DFT results

According to HSE06 on r²SCAN geometries, an O atom (bonded to 1 In, 1 Ga and 1 Zn; 2.38 Å from the defect) at interstitial H (charge -1; as a hydroxyl; nearest metals Zn at 2.3 Å, Zn at 2.5 Å, Ga at 2.6 Å, Zn at 2.6 Å and Ga at 2.7 Å) in InGaZnO$_{4}$ (amorphous) (remark: such values missed their lab check; a learned potential made the glass; metals trap two of the electrons, and in HSE06 such forms are almost never as stable as charge +1) has a nuclear quadrupole coupling constant C_Q of ¹⁷O of 4.34 MHz.